Calculated properties

Task: estimate the r²SCAN result for a Ga atom (neighbours O at 1.85, 1.87 and 1.91 Å; H at 1.54 Å; nearest metal Ga at 3.02 Å; 1.54 Å from the defect) at interstitial H (charge -1; as H on metal; nearest metals Ga at 1.5 Å, Ga at 2.2 Å, Ga at 2.7 Å, Ga at 2.8 Å and Ga at 2.9 Å) in Ga$_2$O$_3$ in the amorphous phase (remark: not checked against measurements; a learned potential made the glass; usually not the lowest form at this charge; without the cell's charged background, about 0.2 eV higher per unit of positive charge; with the core hole its sign may differ).
Answer: Ga 1s binding energy shift without final-state effects, relative to the Ga average in the defect-free film -0.13 eV and change in the atom's initial-state Ga 1s binding energy on introducing the defect 0.14 eV

Q: What does RPBE on r2SCAN geometries give for Si on Pd's site in amorphous Pd80Si20 (mean over sites) (remark: not checked against measurements; a learned potential made the glass; only 2 sites gave a value; sites were chosen for an easy hop of the host's atom)?
A: The E$_m$ into a neighbouring V_Pd is 0.37 eV.

Q: What does r2SCAN with HSE06 band edges give for As on O's site in WO3 in P21/c (on the 4e site with 2 W neighbours at a mean 1.91 Å) (remark: a lower state may be missing; an unsure finite-size correction; the host's gap is unsure; this method missed its lab check)?
A: The (7+/5+) defect level above the top of the valence band is 1.74 eV and the (7+/5+) defect level below the bottom of the conduction band is 1.37 eV.

Q: What does r²SCAN give for C on As's site next to Se on As's site in zinc-blende GaAs in F-43m (charge 0, atom: Se with 4 Ga at 2.54 to 2.69 Å, part of the defect)?
A: The net Bader charge on Se in the ground state is -0.75 e.

Task: estimate the r2SCAN+rVV10 result for the band of the bend of CH bonded to two C and two Mo (mixed with the C-C stretch of CH bonded to two C and two Mo; C-C stretch of CH bonded to two C and Mo; the 5th highest in wavenumber of 7 such; one mode per cell) at the reacting site before the step C5H5* → C5H4* + H* (earlier: Cp is adsorbed alone) on bare Mo(110) (1.1 nm² cell) (remark: not checked against measurements).
Answer: infrared intensity I$_⊥$ (per cell, field perpendicular to the surface plane) 3.8 km/mol

Q: What does r2SCAN with semicore states give for a Zn atom (bonded to 4 O at 1.96 to 2.01 Å) (the higher in coupling of 2 such) in amorphous In-Zn oxide (In:Zn = 1:2) (defect-free, quenched sample 6) (remark: such values missed their lab check; a learned potential made the glass)?
A: The zinc-67 quadrupolar coupling C_Q is 34.6 MHz.

Q: What does optB88-vdW//rev-vdW-DF2 give for AlH(CH$_3$)$_2$ adsorbed on (110)-oriented, Al/Co-terminated CoAl after prior adsorption of 6.6 CH$_3$ per nm² (A = 0.91 nm²) (remark: a rough estimate, and no saddle)?
A: The energy required to push the molecule through the adsorbed layer, relative to the gas is 0.23 eV.

Task: estimate the HSE result for N replacing O near the interface of an amorphous HfO$_2$ layer on amorphous InGaZn$_4$O$_7$ (1.7 Å from interface 2 in a-HfO$_2$, coordinated by 3 Hf) (remark: one site in one model; shallow levels aren't counted; includes a wider rearrangement of the stack; a more oxidized form may be more stable).
Answer: energetically favored charge state with the Fermi level at the top of the valence band of amorphous InGaZn$_4$O$_7$ 5 e and q(E$_F$ = E$_{CBM}$), a-InGaZn$_4$O$_7$ -1 e

Task: estimate the RPBE on r2SCAN geometries result for vacancy-mediated migration of indium in CMo in #187 (substitutional on the Mo site, paired with V_Mo) (remark: the same calculation in r2SCAN missed its lab check).
Answer: activation energy for diffusion with a frozen-in vacancy concentration 2.65 eV

Task: estimate the harmonic transition-state theory on r2SCAN+rVV10//rev-vdW-DF2 result for the reaction chd* → cyclo[CH2CHCHCHCHCH]* + H* on Rh(111) precovered with 1.9 (Cp) per nm² (1.57 nm² cell, chd: 1,3-cyclohexadiene) (remark: the same calculation in rev-vdW-DF2 missed its lab check on clean surfaces' barriers; any barrier to entering the layer is left out; the slab's lower magnetic state isn't used; may be too fast, as any rise to the separated fragments isn't counted).
Answer: log₁₀ of the reaction probability per gas-surface collision at 300 °C, without blocking by the layer 0.0

Task: estimate the DD-RSH-CAM result for a chromium atom occupying an aluminum lattice site (Cr$_{Al}$) in Al$_7$BN$_8$ in #8 (chemically ordered alloy, 4b site, 4 N neighbors, mean bond length 1.90 Å) (remark: less sure for a partly filled d or f shell; this method missed its lab check).
Answer: (-/2-) defect level above the top of the valence band 5.20 eV and (-/2-) defect level below the bottom of the conduction band 0.69 eV

Task: estimate the harmonic transition-state theory on optB88-vdW//rev-vdW-DF2 result for the reaction SiH2CH3* → SiHCH3* + H* on Si/Ti-terminated C54-TiSi2(131) (axes a < b < c) (remark: the same calculation in rev-vdW-DF2 missed its lab check on barriers).
Answer: log10 of the forward rate constant in s⁻¹ at 200 °C 9.9, log10 of the forward rate constant in s⁻¹ at 300 °C 10.6, log10 of the forward rate constant in s⁻¹ at 400 °C 11.0 and log10 k$_b$ (s⁻¹ per site, unit coverages) at 300 °C 9.7

Task: estimate the harmonic transition-state theory on rev-vdW-DF2 result for SiIOC(CH$_3$)(CHC(CH$_3$)(O))(a) → acac(a) + SiI(a) on CoSi$_2$ (110) with Co/Si termination (acac: acetylacetonate) (remark: this method missed its lab check on barriers; the saddle has no imaginary mode on a rigid slab; the surface itself rearranges; the barrier may be too low, as DFT didn't follow the whole path).
Answer: log10 of the forward rate constant in s⁻¹ at 200 °C 8.5, log10 of the forward rate constant in s⁻¹ at 300 °C 9.2, log10 of the forward rate constant in s⁻¹ at 400 °C 9.7 and log10 k$_b$ (s⁻¹ per site, unit coverages) at 300 °C 7.0

Task: estimate the optB88-vdW on rev-vdW-DF2 geometries result for an ordered monolayer of the phosphonic acid C12H24F3O3P (R-PO(OH)2 → RPO3H* + ½ H2, R = 12,12,12-trifluorododecyl) on adsorbate-free Co(0001) surface (3.17 molecules/nm², 1 per cell) (remark: not checked against measurements; uncertain by about 0.2 μB).
Answer: coating-induced spin moment change of the ferromagnetic slab 0.1 μB per molecule

Task: estimate the rev-vdW-DF2 result for atomic H adsorbed on Al/Ir-terminated IrAl(110) precovered with 2.9 CH2CHCH2 per nm² (1.02 nm² cell).
Answer: minimum adsorbate–surface H–Ir distance 1.63 Å

Q: What does DD-PBE0 on HSE06 geometries give for an aluminum vacancy defect complexed with a nitrogen atom occupying an oxygen lattice site (Vac$_{Al}$–N$_{O}$) in theta-Al$_2$O$_3$ (charge +3, spin 1/2, on the Al site with 4 O at a mean 1.77 Å and the O site with 3 Al at a mean 1.83 Å, about Cs symmetry, nucleus: O with 3 Al at 1.78 to 1.86 Å, 3.75 Å from the atom with the most spin)?
A: The ¹⁷O isotropic hyperfine coupling constant is -5.94 MHz, the electron–nuclear dipolar coupling constant T for ¹⁷O (A∥ = A$_{iso}$ + 2T) is -1.51 MHz, the ¹⁷O quadrupolar coupling constant C$_Q$ is 3.65 MHz and the spin-up minus spin-down electron count in the atom's Voronoi cell is 0.008 electrons.

Task: estimate the optB86b-vdW on r2SCAN geometries result for Be migration by the vacancy mechanism in TiSi in Pnma (on Si's site, paired with a vacancy of Si, axes b < c < a) (remark: not checked against measurements; activation energies built on it missed their lab check).
Answer: energy barrier for migration parallel to [010] 2.61 eV, upper bound on the barrier to 3D long-range migration, E$_m$ 3.18 eV and maximum saddle-point energy of the dopant-moving jumps, with the lowest dopant–vacancy pair as zero 1.41 eV

Task: estimate the PBEsol on r2SCAN+rVV10 geometries result for an unsupported 6-cation-layer (100) slab cleaved from ferroelectric o-ZrO$_2$ (Pca21) (spontaneous polarization along c, 1×2 cell, bare surfaces, 1 Zr replaced by Ce per 51 Å² cell, dopants in the outermost cation plane) (remark: the same calculation in r2SCAN+rVV10 missed its lab check; the doped film is only metastable with the dopants in the middle).
Answer: E(Ce at site) − E(Ce at mid-film), negative if favorable -0.802 eV per Ce

Q: What does optB88-vdW//rev-vdW-DF2 give for the surface reaction Ti(CH$_3$)Cl$_3$* + H* ⟶ Ti(CH$_3$)Cl$_2$* + HCl* on the N/Ti-terminated TiN(100) slab (remark: the same calculation in rev-vdW-DF2 missed its lab check; freeing the products takes more than this barrier; the path's real top is probably higher; only an estimate, as no saddle converged; a reactant or product has no intact minimum)?
A: The ΔE‡ from the separately adsorbed reactants is 2.19 eV.

Task: estimate the r²SCAN result for an O atom (bonded to 2 Ga and 1 Zn; 3.26 Å from the defect) at an O vacancy holding one H (charge -1; as H on metal; the missing O was bonded to 1 Ga and 3 Zn; nearest metals Zn at 1.6 Å, Zn at 1.8 Å, Ga at 1.9 Å, Zn at 2.0 Å and In at 3.4 Å) in amorphous InGaZnO4 (remark: not checked against measurements; a learned potential made the glass; metals trap two of the electrons, and in HSE06 such forms are almost never as stable as charge +1; without the cell's charged background, about 0.2 eV higher per unit of positive charge; with the core hole its sign may differ).
Answer: O 1s binding energy shift without final-state effects, relative to the O average in the defect-free film -0.62 eV and change in the atom's initial-state O 1s binding energy on introducing the defect -0.09 eV

Task: estimate the r²SCAN result for hydrogen in an interstitial position complexed with a carbon atom occupying an arsenic lattice site (H$_{i}$–C$_{As}$) in cubic AsB (charge 0, C3v symmetry, local vibrational mode: the 8th highest of 9, 2-fold degenerate, in a phonon gap) (remark: its lab check passed, but had no case like this).
Answer: H→D isotope shift of the defect's harmonic vibrational frequency -11.7 cm^-1, harmonic H/D frequency ratio with the defect's H replaced by D 1.028 and harmonic vibrational frequency shift on substituting ¹³C for the defect's ¹²C -5.8 cm^-1

Q: What does RPBE ΔSCF on r2SCAN+rVV10 geometries give for a surface Ni atom (bonded to 4 Si, and to Cl of the adsorbate; 0.1 Å above the adsorbate-free surface's top heavy atom) beside intact adsorbed WCl5 on pristine (010) facet of Pnma NiSi (smallest lattice constant b) (coverage = 0.89/nm2) (remark: its lab check passed, but had no case like this; the thin slab distorts; the surface is metastable, as it has a lower form; at best metastable, as a reacted form is lower)?
A: The XPS chemical shift of Ni 2p3/2 from the substrate component is -0.87 eV.

Q: What does DD-PBE0 on HSE06 geometries give for an iron atom occupying a gallium lattice site complexed with a boron atom occupying a gallium lattice site (Fe$_{Ga}$–B$_{Ga}$) in GaN (charge -1, spin 2, about C1 symmetry, nucleus: Ga with 4 N at 1.92 to 1.96 Å, 3.18 Å from the atom with the most spin) (remark: the isotropic part lacks core polarization)?
A: The isotropic hyperfine parameter a(⁶⁹Ga) is 9.07 MHz and the axial hyperfine coupling constant b of ⁶⁹Ga (with A∥ = a + 2b) is 0.71 MHz.

Task: estimate the r2SCAN + harmonic transition-state theory result for near-interface N vacancy in Al$_2$O$_3$/GaN(0001) (6.1 Å into the GaN from interface 2, the N face, (000-1), of GaN against Al2O3, total charge +2, reaction: H in the N vacancy → the vacancy + H on a nearby anion) (remark: one path at one site in one model; the products have a lower arrangement; only H's modes are counted; no tunnelling; not checked against measurements).
Answer: hydrogen-to-deuterium isotope effect on the backward reaction rate at 125 °C 4.0 and hydrogen-to-deuterium isotope effect on the backward reaction rate at 400 °C 2.4

Task: estimate the optB88-vdW//rev-vdW-DF2 result for the reaction Al(CH3CH(CH2)CH3)(dmap)* → Al(dmap)* + CH3CH(CH2)CH3* on Al-terminated NiAl(100) (dmap: 1-dimethylamino-2-propoxide) (remark: this method puts whole depositions too far uphill).
Answer: ΔE$_{rxn}$ (species adsorbed separately) -0.21 eV

Q: What does RPBE//rev-vdW-DF2 give for the reaction Cu(hfac)(cod)* → Cu(cyclo[CH2CH2CHCHCH2CHCHCH])(hfac)* + H* on Al-terminated θ-CuAl2(001) precovered with 15.9 Al per nm² (1.83 nm² cell, cod: 1,5-cyclooctadiene, hfac: hexafluoroacetylacetonate)?
A: The transition-state energy referenced to the vapor-phase reactant is 0.96 eV and the ΔE$_{TS}$ relative to the clean surface (gas-phase reference for both) is 0.68 eV.

Q: What does DD-PBE0 on HSE06 geometries give for a substitutional sulfur impurity complexed with a substitutional arsenic impurity (S$_{Si}$–As$_{Si}$) in Si (charge 0, spin 1/2, about Cs symmetry, nucleus: As with 3 Si at 2.37 Å, part of the defect, 4.01 Å from the atom with the most spin) (remark: the cell is far too small for this state; rough, as it's sensitive to the k-mesh; the isotropic part lacks core polarization)?
A: The ⁷⁵As isotropic hyperfine coupling constant a$_{iso}$ is 115 MHz and the ⁷⁵As anisotropic hyperfine constant b (A∥ = a + 2b) is 0.42 MHz.

Q: What does r²SCAN give for a ruthenium atom occupying a gallium lattice site (Ru$_{Ga}$) in AlAs$_8$Ga$_7$ in #216 (ordered compound, not a random alloy, Wyckoff site 4a, 4 × As at d$_{avg}$ = 2.46 Å)?
A: The ruthenium Bader net charge at a total defect charge of +1 is 0.13 e, the ruthenium Bader net charge at a total defect charge of 0 is 0.10 e and the ruthenium Bader net charge at a total defect charge of -1 is 0.01 e.

Task: estimate the r2SCAN on HSE06 geometries result for Au on Ge's site in rutile GeO2 in P42/mnm (charge -1, spin 1, about D2h symmetry, nucleus: Ge with 6 O at 1.81 to 1.92 Å, 3.47 Å from the atom with the most spin, mean of 4 alike).
Answer: ⁷³Ge NQCC (eQV_zz/h) 29.9 MHz and spin-up minus spin-down electron count in the atom's Voronoi cell 0.004 electrons

Task: estimate the ωB97X-D3(BJ) result for WOFI$_3$ + HI → WOI$_4$ + HF (gas-phase protonolysis).
Answer: length of the reacting W–F bond in the first reactant 1.87 Å, Mayer bond index for the W-F bond that reacts in the first reactant 0.98, Hirshfeld charge of W in the first reactant 0.60 e, length of the hydrogen–iodine bond that reacts in the second reactant 1.61 Å and MBO of the reacting H–I bond in reactant 2 0.99

Q: What does ωB97M-V//r2SCAN+rVV10 give for the reaction Al* + 3 F* + HI(g) → Al vacancy + AlF2I(g) + HF(g) at a top Al atom (originally bonded to 5 F) on α-AlF$_3$(11$\bar{2}$0) (cell area 1.39 nm²) (remark: r2SCAN+rVV10 missed its lab check on which materials etch)?
A: The overall reaction energy per atom removed is 4.38 eV.

Q: What does RPBE//rev-vdW-DF2 give for the reaction Ru(Me-amd)2(CO)2* → Ru(Me-amd)(CO)2* + Me-amd* on Ru(0001) precovered with 7.5 O per nm² (1.59 nm² cell, Me-amd: N,N'-dimethylacetamidinate) (remark: the barrier may be far too high, as the path may not begin at the reactant's lowest pose)?
A: The transition-state energy referenced to the vapor-phase reactant is 1.95 eV.